Relaxed structures from a DFT study of CH3C(CH2)NCHCHN adsorbed on Al-terminated NiAl(100)

They can include metastable forms and reference structures, such as a clean host or a free molecule. Learned potentials proposed many of the starting structures, and made any amorphous part.

A slab (Al48C5H7N2Ni36), relaxed in rev-vdW-DF2 with the first 48 atoms held:
98
Lattice="10.3862 0 0 -3.9947 9.5872 0 0 0 27.5" pbc="T T F"
Al 1.997 0.4 6
Al 5.992 1.198 6
Al -0.399 1.997 6
Al 3.595 2.796 6
Al 7.59 3.595 6
Al 1.198 4.394 6
Al 5.193 5.193 6
Al -1.198 5.992 6
Al 2.796 6.791 6
Al 6.791 7.59 6
Al 0.399 8.389 6
Al 4.394 9.188 6
Ni 0 0 7.44
Ni 3.995 0.799 7.44
Ni 7.989 1.598 7.44
Ni 1.598 2.397 7.44
Ni 5.593 3.196 7.44
Ni -0.799 3.995 7.44
Ni 3.196 4.794 7.44
Ni 7.19 5.593 7.44
Ni 0.799 6.392 7.44
Ni 4.794 7.19 7.44
Ni -1.598 7.989 7.44
Ni 2.397 8.788 7.44
Al 1.997 0.4 8.881
Al 5.992 1.198 8.881
Al -0.399 1.997 8.881
Al 3.595 2.796 8.881
Al 7.59 3.595 8.881
Al 1.198 4.394 8.881
Al 5.193 5.193 8.881
Al -1.198 5.992 8.881
Al 2.796 6.791 8.881
Al 6.791 7.59 8.881
Al 0.399 8.389 8.881
Al 4.394 9.188 8.881
Ni 0 0 10.321
Ni 3.995 0.799 10.321
Ni 7.989 1.598 10.321
Ni 1.598 2.397 10.321
Ni 5.593 3.196 10.321
Ni -0.799 3.995 10.321
Ni 3.196 4.794 10.321
Ni 7.19 5.593 10.321
Ni 0.799 6.392 10.321
Ni 4.794 7.19 10.321
Ni -1.598 7.989 10.321
Ni 2.397 8.788 10.321
Al 1.981 0.371 11.746
Al 3.601 2.814 11.733
Al 6.011 1.195 11.765
Al -0.457 1.996 11.778
Al 7.583 3.592 11.792
Al 1.181 4.446 11.778
Al 5.199 5.159 11.763
Al -1.183 6.02 11.813
Al 2.791 6.773 11.769
Al 6.832 7.617 11.772
Al 0.395 8.35 11.788
Al 4.41 9.194 11.767
Ni 1.554 2.412 13.028
Ni 3.965 0.808 13.065
Ni 4.857 7.154 13.134
Ni 7.178 5.64 13.204
Ni 2.406 8.773 13.164
Ni 0.01 0.051 13.299
Ni 5.569 3.103 13.318
Ni -0.786 3.993 13.271
Ni 3.182 4.77 13.262
Ni 7.938 1.564 13.371
Ni 0.838 6.403 13.442
Ni -1.532 8.088 13.445
Al 1.998 0.598 14.609
Al 3.567 2.767 14.562
Al 7.56 3.649 14.599
Al 5.195 5.178 14.595
Al -1.224 5.976 14.643
Al 2.903 6.795 14.609
Al 6.792 7.624 14.615
Al 4.391 9.092 14.592
Al 5.964 1.125 14.709
Al -0.48 1.982 14.728
Al 1.234 4.293 14.69
Al 0.481 8.458 14.713
N 4.951 0.191 15.965
N 2.582 1.978 16.047
C 1.534 3.065 16.395
C 0.179 2.38 16.596
C 4.227 0.493 17.117
H -0.533 3.082 17.066
C 3.141 1.297 17.176
H 0.26 1.5 17.267
H 3.02 4.305 17.428
C 2.003 3.905 17.584
H 1.326 4.764 17.712
H 2.615 1.41 18.124
H 0.533 9.585 18.051
H 1.998 3.349 18.538

A slab (Al48C5H7N2Ni36), relaxed in rev-vdW-DF2 with the first 48 atoms held:
98
Lattice="10.3862 0 0 -3.9947 9.5872 0 0 0 27.5" pbc="T T F"
Al 1.997 0.4 6
Al 5.992 1.198 6
Al -0.399 1.997 6
Al 3.595 2.796 6
Al 7.59 3.595 6
Al 1.198 4.394 6
Al 5.193 5.193 6
Al -1.198 5.992 6
Al 2.796 6.791 6
Al 6.791 7.59 6
Al 0.399 8.389 6
Al 4.394 9.188 6
Ni 0 0 7.44
Ni 3.995 0.799 7.44
Ni 7.989 1.598 7.44
Ni 1.598 2.397 7.44
Ni 5.593 3.196 7.44
Ni -0.799 3.995 7.44
Ni 3.196 4.794 7.44
Ni 7.19 5.593 7.44
Ni 0.799 6.392 7.44
Ni 4.794 7.19 7.44
Ni -1.598 7.989 7.44
Ni 2.397 8.788 7.44
Al 1.997 0.4 8.881
Al 5.992 1.198 8.881
Al -0.399 1.997 8.881
Al 3.595 2.796 8.881
Al 7.59 3.595 8.881
Al 1.198 4.394 8.881
Al 5.193 5.193 8.881
Al -1.198 5.992 8.881
Al 2.796 6.791 8.881
Al 6.791 7.59 8.881
Al 0.399 8.389 8.881
Al 4.394 9.188 8.881
Ni 0 0 10.321
Ni 3.995 0.799 10.321
Ni 7.989 1.598 10.321
Ni 1.598 2.397 10.321
Ni 5.593 3.196 10.321
Ni -0.799 3.995 10.321
Ni 3.196 4.794 10.321
Ni 7.19 5.593 10.321
Ni 0.799 6.392 10.321
Ni 4.794 7.19 10.321
Ni -1.598 7.989 10.321
Ni 2.397 8.788 10.321
Al 5.986 1.218 11.723
Al 5.215 5.191 11.747
Al 2.78 6.804 11.737
Al 1.96 0.39 11.793
Al -0.395 1.968 11.782
Al 3.591 2.819 11.759
Al 7.621 3.567 11.762
Al 1.173 4.425 11.778
Al -1.173 5.993 11.802
Al 6.83 7.564 11.783
Al 0.355 8.39 11.758
Al 4.406 9.19 11.758
Ni 4.789 7.197 13.125
Ni 2.345 8.828 13.113
Ni 3.956 0.841 13.223
Ni 1.594 2.459 13.199
Ni 5.638 3.22 13.196
Ni 3.176 4.855 13.204
Ni 7.985 1.526 13.279
Ni -0.808 3.931 13.295
Ni 7.281 5.46 13.277
Ni 0.861 6.511 13.348
Ni -1.603 7.99 13.335
Ni 6.339 9.453 13.369
Al 5.934 1.251 14.511
Al 5.203 5.191 14.542
Al 1.98 0.454 14.612
Al -0.369 1.923 14.596
Al 3.592 2.873 14.586
Al 1.19 4.421 14.62
Al -1.139 5.978 14.627
Al 2.903 6.791 14.604
Al 6.772 7.438 14.626
Al 7.628 3.498 14.734
Al 0.403 8.504 14.656
Al 4.289 9.101 14.697
N 3.376 8.007 16.01
N 6.079 1.066 16.412
C 7.148 3.196 16.744
H 6.207 3.789 16.689
C 2.269 8.215 16.738
C 1.533 9.399 16.852
C 6.806 1.849 17.194
H 1.789 7.341 17.215
H 7.835 3.699 17.438
H 0.722 9.457 17.584
C 7.254 1.376 18.543
H 7.34 0.283 18.593
H 8.216 1.84 18.799
H 6.527 1.697 19.311

A slab (Al48C5H7N2Ni36), relaxed in rev-vdW-DF2 with the first 48 atoms held:
98
Lattice="10.3862 0 0 -3.9947 9.5872 0 0 0 27.5" pbc="T T F"
Al 1.997 0.4 6
Al 5.992 1.198 6
Al -0.399 1.997 6
Al 3.595 2.796 6
Al 7.59 3.595 6
Al 1.198 4.394 6
Al 5.193 5.193 6
Al -1.198 5.992 6
Al 2.796 6.791 6
Al 6.791 7.59 6
Al 0.399 8.389 6
Al 4.394 9.188 6
Ni 0 0 7.44
Ni 3.995 0.799 7.44
Ni 7.989 1.598 7.44
Ni 1.598 2.397 7.44
Ni 5.593 3.196 7.44
Ni -0.799 3.995 7.44
Ni 3.196 4.794 7.44
Ni 7.19 5.593 7.44
Ni 0.799 6.392 7.44
Ni 4.794 7.19 7.44
Ni -1.598 7.989 7.44
Ni 2.397 8.788 7.44
Al 1.997 0.4 8.881
Al 5.992 1.198 8.881
Al -0.399 1.997 8.881
Al 3.595 2.796 8.881
Al 7.59 3.595 8.881
Al 1.198 4.394 8.881
Al 5.193 5.193 8.881
Al -1.198 5.992 8.881
Al 2.796 6.791 8.881
Al 6.791 7.59 8.881
Al 0.399 8.389 8.881
Al 4.394 9.188 8.881
Ni 0 0 10.321
Ni 3.995 0.799 10.321
Ni 7.989 1.598 10.321
Ni 1.598 2.397 10.321
Ni 5.593 3.196 10.321
Ni -0.799 3.995 10.321
Ni 3.196 4.794 10.321
Ni 7.19 5.593 10.321
Ni 0.799 6.392 10.321
Ni 4.794 7.19 10.321
Ni -1.598 7.989 10.321
Ni 2.397 8.788 10.321
Al -0.386 2.002 11.74
Al 1.245 4.382 11.731
Al -1.223 6.024 11.739
Al 1.99 0.415 11.78
Al 5.978 1.196 11.77
Al 3.619 2.801 11.812
Al 7.584 3.617 11.759
Al 5.208 5.177 11.81
Al 2.824 6.769 11.758
Al 6.769 7.576 11.794
Al 0.372 8.397 11.756
Al 4.376 9.171 11.754
Ni 8.003 1.642 13.125
Ni -0.736 4.065 13.089
Ni 0.819 6.372 13.105
Ni 10.328 0.012 13.232
Ni 2.326 8.689 13.2
Ni 4.005 0.776 13.275
Ni 1.551 2.43 13.291
Ni 3.204 4.816 13.33
Ni 4.736 7.175 13.305
Ni -1.618 8.02 13.259
Ni 5.706 3.169 13.36
Ni 7.239 5.54 13.351
Al 4.315 9.214 14.539
Al 1.958 0.424 14.614
Al 6.059 1.127 14.587
Al -0.471 1.965 14.594
Al 3.629 2.769 14.62
Al 1.199 4.403 14.628
Al -1.18 6.059 14.581
Al 6.757 7.618 14.613
Al 7.75 3.573 14.717
Al 5.224 5.182 14.652
Al 0.366 8.385 14.68
Al 2.762 6.781 14.75
N 9.102 3.058 15.939
N -0.265 6.068 16.224
C 0.49 7.351 16.477
C -0.223 3.59 16.62
C 2.016 7.151 16.605
C 0.262 4.908 16.743
H 2.45 8.121 16.907
H 0.409 2.875 17.172
H 2.32 6.439 17.395
H 1.077 5.007 17.466
H -1.21 8.197 17.561
C -0.127 8.043 17.693
H 0.343 9.025 17.861
H 0.018 7.436 18.606

A slab (Al48C5H7N2Ni36), relaxed in rev-vdW-DF2 with the first 48 atoms held:
98
Lattice="10.3862 0 0 -3.9947 9.5872 0 0 0 27.5" pbc="T T F"
Al 1.997 0.4 6
Al 5.992 1.198 6
Al -0.399 1.997 6
Al 3.595 2.796 6
Al 7.59 3.595 6
Al 1.198 4.394 6
Al 5.193 5.193 6
Al -1.198 5.992 6
Al 2.796 6.791 6
Al 6.791 7.59 6
Al 0.399 8.389 6
Al 4.394 9.188 6
Ni 0 0 7.44
Ni 3.995 0.799 7.44
Ni 7.989 1.598 7.44
Ni 1.598 2.397 7.44
Ni 5.593 3.196 7.44
Ni -0.799 3.995 7.44
Ni 3.196 4.794 7.44
Ni 7.19 5.593 7.44
Ni 0.799 6.392 7.44
Ni 4.794 7.19 7.44
Ni -1.598 7.989 7.44
Ni 2.397 8.788 7.44
Al 1.997 0.4 8.881
Al 5.992 1.198 8.881
Al -0.399 1.997 8.881
Al 3.595 2.796 8.881
Al 7.59 3.595 8.881
Al 1.198 4.394 8.881
Al 5.193 5.193 8.881
Al -1.198 5.992 8.881
Al 2.796 6.791 8.881
Al 6.791 7.59 8.881
Al 0.399 8.389 8.881
Al 4.394 9.188 8.881
Ni 0 0 10.321
Ni 3.995 0.799 10.321
Ni 7.989 1.598 10.321
Ni 1.598 2.397 10.321
Ni 5.593 3.196 10.321
Ni -0.799 3.995 10.321
Ni 3.196 4.794 10.321
Ni 7.19 5.593 10.321
Ni 0.799 6.392 10.321
Ni 4.794 7.19 10.321
Ni -1.598 7.989 10.321
Ni 2.397 8.788 10.321
Al -0.399 2.001 11.74
Al 1.215 4.359 11.736
Al 2.005 0.4 11.783
Al 5.964 1.198 11.787
Al 3.611 2.77 11.787
Al 7.575 3.611 11.764
Al 5.199 5.2 11.783
Al -1.209 6.02 11.756
Al 2.827 6.793 11.754
Al 6.778 7.595 11.778
Al 0.392 8.39 11.771
Al 4.389 9.191 11.772
Ni 10.362 0.004 13.214
Ni 7.967 1.603 13.178
Ni -0.779 4.046 13.158
Ni 3.185 4.776 13.167
Ni 0.855 6.319 13.154
Ni 2.408 8.776 13.197
Ni 1.594 2.338 13.268
Ni 5.617 3.179 13.326
Ni 7.189 5.629 13.267
Ni 4.808 7.297 13.338
Ni -1.645 8.034 13.256
Ni 3.968 0.756 13.392
Al -0.441 2.062 14.519
Al 3.578 2.833 14.623
Al 7.643 3.64 14.587
Al 1.212 4.364 14.599
Al 5.152 5.205 14.594
Al -1.147 6.008 14.582
Al 2.8 6.763 14.588
Al 0.415 8.276 14.566
Al 5.961 1.181 14.687
Al 6.822 7.55 14.73
Al 1.948 0.412 14.778
Al 4.411 9.291 14.846
N 7.05 0.516 16.028
N 5.381 9.037 16.526
C 6.692 8.373 16.621
C -2.557 9.436 16.654
H -1.659 8.962 17.092
C 7.371 0.371 17.301
H 1.157 0.683 17.326
C 4.633 9.35 17.581
H -2.682 6.826 17.74
H 5.927 6.718 17.83
C 6.779 7.419 17.809
H 6.731 0.729 18.116
H 4.977 9.185 18.605
H 6.815 7.954 18.777

A slab (Al48C5H7N2Ni36), relaxed in rev-vdW-DF2 with the first 48 atoms held:
98
Lattice="10.3862 0 0 -3.9947 9.5872 0 0 0 27.5" pbc="T T F"
Al 1.997 0.4 6
Al 5.992 1.198 6
Al -0.399 1.997 6
Al 3.595 2.796 6
Al 7.59 3.595 6
Al 1.198 4.394 6
Al 5.193 5.193 6
Al -1.198 5.992 6
Al 2.796 6.791 6
Al 6.791 7.59 6
Al 0.399 8.389 6
Al 4.394 9.188 6
Ni 0 0 7.44
Ni 3.995 0.799 7.44
Ni 7.989 1.598 7.44
Ni 1.598 2.397 7.44
Ni 5.593 3.196 7.44
Ni -0.799 3.995 7.44
Ni 3.196 4.794 7.44
Ni 7.19 5.593 7.44
Ni 0.799 6.392 7.44
Ni 4.794 7.19 7.44
Ni -1.598 7.989 7.44
Ni 2.397 8.788 7.44
Al 1.997 0.4 8.881
Al 5.992 1.198 8.881
Al -0.399 1.997 8.881
Al 3.595 2.796 8.881
Al 7.59 3.595 8.881
Al 1.198 4.394 8.881
Al 5.193 5.193 8.881
Al -1.198 5.992 8.881
Al 2.796 6.791 8.881
Al 6.791 7.59 8.881
Al 0.399 8.389 8.881
Al 4.394 9.188 8.881
Ni 0 0 10.321
Ni 3.995 0.799 10.321
Ni 7.989 1.598 10.321
Ni 1.598 2.397 10.321
Ni 5.593 3.196 10.321
Ni -0.799 3.995 10.321
Ni 3.196 4.794 10.321
Ni 7.19 5.593 10.321
Ni 0.799 6.392 10.321
Ni 4.794 7.19 10.321
Ni -1.598 7.989 10.321
Ni 2.397 8.788 10.321
Al 5.987 1.206 11.749
Al -0.451 1.989 11.748
Al 3.581 2.815 11.742
Al 1.974 0.378 11.752
Al 7.58 3.586 11.781
Al 1.198 4.44 11.765
Al 5.211 5.189 11.776
Al -1.19 6.019 11.797
Al 2.804 6.776 11.761
Al 6.829 7.582 11.792
Al 0.407 8.37 11.766
Al 4.426 9.173 11.752
Ni 3.963 0.78 13.121
Ni 1.499 2.409 13.097
Ni 2.462 8.767 13.138
Ni -0.789 4.013 13.187
Ni 0.006 0.014 13.266
Ni 7.923 1.515 13.279
Ni 5.535 3.212 13.304
Ni 3.232 4.831 13.261
Ni 7.203 5.541 13.299
Ni 4.828 7.154 13.269
Ni 0.837 6.48 13.394
Ni -1.494 8.046 13.36
Al 3.457 2.746 14.511
Al 1.986 0.476 14.613
Al 5.858 1.24 14.575
Al -0.421 2.03 14.592
Al 7.628 3.528 14.608
Al 1.203 4.379 14.582
Al -1.188 5.975 14.635
Al 6.849 7.596 14.578
Al 4.429 9.178 14.636
Al 5.228 5.148 14.723
Al 2.851 6.8 14.667
Al 0.511 8.498 14.718
N 1.42 9.583 16.008
N 3.531 7.252 16.504
H 3.612 4.567 16.561
C 6.573 0.012 16.661
C 4.566 5.09 16.727
C 3.652 8.667 16.71
H 6.887 0.983 17.096
C 4.411 6.466 17.124
H 5.222 4.507 17.382
H 4.431 8.972 17.41
H 6.105 7.712 17.645
C 5.392 7.016 18.125
H 5.97 6.201 18.572
H 4.882 7.571 18.927
